* LaNi2Si (space group P63/mmc): r2SCAN real part of the dielectric function at 633 nm -4.0, absorptive part ε_2 of the complex permittivity for 633 nm light 16
* trigonal TlNO2 (thallium nitrite) (space group P3121): r2SCAN 11 component of the elastic stiffness tensor in Voigt notation 40.3 GPa, 12 component of the elastic stiffness tensor in Voigt notation 19.6 GPa, 13 component of the elastic stiffness tensor in Voigt notation 18.9 GPa, 33 component of the elastic stiffness tensor in Voigt notation 42.9 GPa, 44 component of the elastic stiffness tensor in Voigt notation 9.0 GPa, 14 component of the elastic stiffness tensor in Voigt notation 0.0 GPa